Calculated properties

Within LDA on rescaled PBEsol geometries, the step along [1-210] (that of faces tilted towards (10-10)) on the (10-11) surface of Co in P63/mmc (unreconstructed, terrace ending in a close pair of planes, one layer high, from the vicinal (30-32) surface with terraces 12.5 Å wide, lowest-energy edge termination in PBEsol, whose least coordinated atom is Co with 8 neighbours) (remark: the same calculation in r2SCAN+rVV10 missed its lab check; depends on the convention for the terraces' area, here their perpendicular projection) is found to have an energy to form one repeat length of step edge of 120 meV and a step line energy of 49.5 meV/Å.
The [010] step on the (100) surface of cubic tungsten (W) in Im-3m (non-reconstructed (701) vicinal slab, 1 ML step height, 11.1 Å terrace width) was studied in r²SCAN+rVV10 on rescaled PBEsol geometries (remark: this method missed its lab check; not converged with the slab's thickness or the k-mesh; the unreconstructed terrace may be unstable against steps), where its energy to form one repeat length of step edge equals -112 meV and its step line energy equals -35.2 meV/Å.